When the gas-phase reaction ReCl6 → ReCl5 + Cl is calculated with PBE0-D3(BJ) (remark: spin-orbit coupling is treated only roughly), the r(Re-Cl), leaving ligand, reactant geometry is 2.269 Å, the total Wiberg-Mayer bond order to the leaving ligand is 0.88, the k_rel (relaxed force constant) of the bond undergoing dissociation is 191 N/m, the sum of Bader atomic charges over the leaving ligand in the reactant is -0.37 e and the vertical electronic dissociation energy (unrelaxed fragments) is 219 kJ mol⁻¹.